With PBEsol ΔSCF on r2SCAN+rVV10 geometries, we obtain for a surface Mo atom (bonded to 10 Mo, and to 2 C of the adsorbate; 0.1 Å above the adsorbate-free surface's top heavy atom) beside intact adsorbed dicobalt hexacarbonyl tert-butylacetylene on clean (110) surface of molybdenum (adsorbate coverage of 0.65 per nm²) (remark: its lab check passed, but had no case like this; partly dissociated, with a bond stretched by over 18%) a Mo 3d5/2 BE (vs. EF, one-point calibration to experiment) of 227.71 eV and a ΔBE(Mo 3d5/2) vs. the substrate peak of -0.19 eV.
With r2SCAN+rVV10, we obtain for the removal of one surface atom as RhI3(g) on initially unpassivated rhodium (100) surface with iodine adsorbed to an areal density of 7.0 atoms/nm² (1.15 nm^2 surface supercell) (remark: not checked against measurements; an upper bound; its electronic state is in doubt; r2SCAN+rVV10's magnetism here may be an artefact) a lowest-energy removal cost among the sites examined, any ligands taken off the surface of 7.09 eV.
With r2SCAN+rVV10, we obtain for the 6-cation-layer rutile (P42/mnm) SnO2(110) slab in vacuum (2×1 lateral cell (43 Å²), no adsorbates, 1 substitutional Zn at Sn sites and 1 V_O, dopants in the subsurface cation layer) (remark: this method missed its lab check) a Zn segregation energy relative to the central layer of the film, negative for favorable segregation of -0.115 eV per Zn.
With r2SCAN with half a core hole, we obtain for an O atom (neighbours Ga at 1.86 Å (which has 4 O), Ga at 1.86 Å (4 O), In at 2.19 Å (5 O); 3.72 Å from the defect) at an O vacancy (charge 0; the missing O was bonded to 1 In and 2 Ga; nearest metals Ga at 1.6 Å, In at 1.7 Å, Ga at 1.9 Å, Ga at 3.0 Å and Ga at 3.4 Å) in a-In-Ga-O (cation ratio In:Ga = 1:2) (broadened by 1 eV, energy scale aligned to the experimental peak of ZnO) (remark: such values missed their lab check; a learned potential made the glass) an O K-edge absorption onset at a cross section of 0.25 Mb of 532.26 eV, an O K-edge XAS centroid (528–548 eV) of 539.07 eV, an O K-edge XAS peak position (1st of 5 peaks) of 533.7 eV, a position of the 2nd of 5 oxygen K-edge absorption peaks of 535.8 eV, an O K-edge absorption peak energy (3rd of 5 peaks) of 538.1 eV and an O K-edge XAS peak position (4th of 5 peaks) of 541.2 eV.
With LAK on r2SCAN geometries, we obtain for an O atom (bonded to 3 In; 3.14 Å from the defect) at an O vacancy holding one H (charge +1; as H on metal; the missing O was bonded to 4 In; nearest metals In at 2.1 Å, In at 2.1 Å, In at 2.4 Å, In at 2.5 Å and Ga at 3.4 Å) in amorphous In-Ga oxide (In:Ga = 2:1) (remark: such values missed their lab check; a learned potential made the glass) a ¹⁷O quadrupolar coupling constant C_Q of 3.45 MHz.
Calculations on the etch step HF(g) → F (on 1 In) + H (on 1 O) (HF splitting its H-F bond, starting over In and O) on fluorinated bixbyite In2O3(111), with 10.1 F per nm² (1.78 nm² cell) with transition-state theory on HSE06-D3(BJ)//r2SCAN+rVV10 (remark: not checked against measurements; a higher saddle may lie on the way; the surface has many forms, and lower ones may exist) yield a log10 r (r in s⁻¹ per free site) from the gas phase at 1 Torr, 600 °C of 4.5, a base-10 logarithm of the forward rate constant in s⁻¹ at 25 °C, with the adsorbed state as the initial state of 2.2, a base-10 logarithm of the forward rate constant in s⁻¹ at 250 °C, with the adsorbed state as the initial state of 6.9 and a base-10 logarithm of the forward rate constant in s⁻¹ at 600 °C, with the adsorbed state as the initial state of 9.3.
Calculations on splitting of chemisorbed CH3CH(CH3)N into adsorbed CH3C(CH3)N and a hydrogen adatom on Al-terminated NiAl(100) with rev-vdW-DF2 (remark: this method missed its lab check) yield an activation energy (Ea) relative to the adsorbed reactant state of 0.17 eV.
With LDA + Kubo-Greenwood on PBEsol geometries, we obtain for randomly placed Ga atoms on Cu sites in Cu (Fm-3m) (2.9 per 100 lattice sites, atoms at rest, averaged over directions) a residual (zero-temperature) resistivity of 2.9 micro-ohm cm and a residual electrical resistivity normalized by defect concentration of 1.0 μΩ cm per % of sites.
With r2SCAN+rVV10, we obtain for the band of the O-C stretch of CH3 bonded to O (mixed with the Hf-O stretch of O bonded to C and Hf; the highest in wavenumber of 3 such; one mode per cell) at the reacting site before the step O-Hf(OMe)3* → O-HfH(OMe)2* + H2C=O (earlier: Hf(OMe)4 monomer binds at O-H and loses OMe as MeOH) on SiO2(101) (α-cristobalite, 4.9 single silanols/nm²) (supercell cross-section 1.6 nm²) a mean length of the bonds involved in the stretch of 1.398 Å, a Cartesian interatomic force constant along the bond of 23.3 eV/Å² and a relative contribution of the named vibration to the band of 76 %.
Calculations on an In atom (bonded to 5 O at 2.07 to 2.29 Å) in amorphous phase of In-Ga-Zn-O with 5:1:6 cation stoichiometry (pristine, quenched model 5) with r²SCAN (remark: such values missed their lab check, which had only other elements; a learned potential made the glass) yield a ¹¹⁵In quadrupole coupling C_Q (eQV_zz/h) of -243 MHz and a quadrupole asymmetry parameter η of 0.48.
Calculations on the reaction HCOOH* → COOH* + H* on Ru(0001) precovered with 1.9 (Cp) per nm² (1.59 nm² cell) with RPBE//rev-vdW-DF2 (remark: any barrier to entering the layer is left out) yield a transition-state level on the energy profile, with the gas-phase reactant as zero of 0.62 eV.
Calculations on the reaction CH3* + H* → CH4(g) (recombinative desorption) at two bonded surface atoms (Ga-CH3 and N-H) on otherwise clean GaN(10-10) surface with a lone In atom in the nearest same-kind top site that isn't bonded to the site (periodic surface cell, 1.32 nm²) with HSE06-D3(BJ)//r2SCAN+rVV10 (remark: r2SCAN+rVV10 missed its lab check on barriers) yield a barrier height of 2.46 eV and a reverse barrier from the adsorbed products of 1.01 eV.
Calculations on Rh_Ga in gallium monophosphide (lowest-energy configuration for each charge state) with HSE (remark: the spin is unsure; not checked against measurements) yield a relaxation volume for q = -1, EF at the VBM of -2.4 Å^3, a relaxation volume of the defect with charge -1, electron chemical potential at the CBM of 0.8 Å^3, a gradient of formation energy against tensile biaxial strain, (001) plane, charge -1, p-type limit (EF at VBM) of 15 meV/% and a dE_f/dε (uniaxial stress ∥ [110], tensile ε > 0, q = -1, EF = E_VBM) of 7 meV/%.
Calculations on an In atom (bonded to 5 O at 2.07 to 2.28 Å) in a-In-Ga-O (cation ratio In:Ga = 1:1) (pristine, quenched model 8) with HSE06 on r2SCAN geometries (remark: such values missed their lab check, which had only other elements; a learned potential made the glass) yield a ¹¹⁵In quadrupole coupling C_Q (eQV_zz/h) of 349 MHz.
With rev-vdW-DF2//r2SCAN+rVV10, we obtain for the removal of one surface atom as TaO2(g) on cubic TaN(100), initially unterminated, after 2.6 N/nm² were exchanged for 2 O each (0.77 nm^2 surface supercell) (remark: not checked against measurements; a rebuilt layer, which a real surface needn't reach; an upper bound; r2SCAN+rVV10's magnetism here may be an artefact; the starting surface has a lower form) a lowest-energy removal cost among the sites examined, any ligands taken off the surface of 8.75 eV.
Calculations on the band of the rock of SiH3 bonded to Si (2 modes per cell) at the reacting site after the step Si2H6(g) → SiH3* + SiH3* (at the two atoms of one dimer (bare Si and bare Ge)) on otherwise H-terminated Si(001)-2×1 (supercell cross-section 2.4 nm²) with GGA-PBEsol (remark: not checked against measurements; the product may have lower forms) yield an IR intensity per cell from the dynamic dipole normal to the surface of 0.9 km/mol.